SiO2 on Si(001) (model 2), Si dangling bond (backed by three Si, a centre of the Pb family) near the interface, 1.2 Å into the Si from interface 2, total charge 0, reaction: Si-H + H2O → Si-OH + H2 by r2SCAN+rVV10 + transition-state theory with a kT/h prefactor (remark: one path at one site in one model; a route with other bond changes is lower; not checked against measurements) -> log10(kf/s⁻¹) with zero-point energy correction at 125 °C -8.0, log10(kf/s⁻¹) with zero-point energy correction at 400 °C 0.8, log10 of the backward rate constant in s⁻¹, including ZPE correction, at 125 °C -13.6, log10 of the backward rate constant in s⁻¹, including ZPE correction, at 400 °C -2.5
a Si dangling bond (backed by three O) near the interface of SiO2 on the polar faces of 4H-SiC, 4.6 Å into the amorphous SiO2 from interface 1, the Si face, (0001), of 4H-SiC against SiO2, total charge 0, reaction: Si• + HF → Si-F + H by HSE06 + transition-state theory with a kT/h prefactor (remark: one path at one site in one model; the released atom ends up bonded, not free; an end point may not be fully relaxed; more than one step, with one saddle converged; the reactants have a lower arrangement; not checked against measurements) -> log10(kf/s⁻¹) with zero-point energy correction at 125 °C 3.2, log10(kf/s⁻¹) with zero-point energy correction at 400 °C 7.4
•Si≡SiO2 dangling-bond center close to the interface between SiO2 and (110)-oriented Si0.75Ge0.25 biaxially strained to Si, 1.4 Å into the amorphous SiO2 from interface 1, total charge 0, reaction: Si-H + H2O → Si-OH + H2 by HISS + transition-state theory with a kT/h prefactor (remark: one path at one site in one model; not checked against measurements) -> log10(kf/s⁻¹) with zero-point energy correction at 125 °C -8.8, log10(kf/s⁻¹) with zero-point energy correction at 400 °C 0.3
V_O near an interface of HfO2/SiO2/Si(110), 1.2 Å into the amorphous SiO2 from interface 1, the upper (110) face of Si against SiO2, total charge 0, reaction: Si-Si + H2 → Si-H + H-Si by r2SCAN+rVV10 + transition-state theory with a kT/h prefactor (remark: one path at one site in one model; not checked against measurements) -> log10(kf/s⁻¹) with zero-point energy correction at 125 °C -3.4, log10(kf/s⁻¹) with zero-point energy correction at 400 °C 3.5, log10 of the backward rate constant in s⁻¹, including ZPE correction, at 125 °C -18.0, log10 of the backward rate constant in s⁻¹, including ZPE correction, at 400 °C -5.1